DFT results

Calculations on a Ga atom (neighbours O at 1.84, 1.85, 1.87 and 1.93 Å; nearest metal Ga at 2.72 Å; 4.49 Å from the defect) at an O vacancy (charge +1; the missing O was bonded to 1 In and 2 Ga; nearest metals Ga at 2.2 Å, In at 2.3 Å, Ga at 2.9 Å, In at 2.9 Å and Zn at 3.6 Å) in non-crystalline InGaZnO4 with LAK on r²SCAN geometries (remark: a learned potential made the glass; this form is never the stable one in HSE06) yield a s contribution to the local spin moment in the PAW sphere of 0.004 electrons, a p-orbital spin population in the atom's PAW sphere of 0.004 electrons and a d-projected spin population within the atomic PAW sphere of 0.001 electrons.